{"formula": "LuBi (lutetium monobismuthide)", "sg": "P6₃/mmc", "xc": "r2SCAN meta-GGA", "formation energy from the elements [eV per atom]": -0.90}
{"formula": "CuF₆NiRb", "sg": "F4̄3m", "xc": "r2SCAN meta-GGA", "average volume per atom [Å³ per atom]": 13.2}